Formula, System, Theory, Remark, ¹⁷O hyperfine coupling (Axx + Ayy + Azz)/3 [MHz], ¹⁷O dipolar hyperfine coupling T (A∥ = a_iso + 2T) [MHz], ¹⁷O quadrupole coupling constant [MHz], Voronoi spin population of the atom [electrons]
α-quartz silicon dioxide, "Cu_i center, charge 0, spin 1/2, about C2 symmetry, nucleus: O with 2 Si at 1.62 Å, 4.57 Å from the atom with the most spin, mean of 2 alike", DD-PBE0 on HSE06 geometries, this charge is never the stable one, -4.43, -1.10, -5.05, 0.006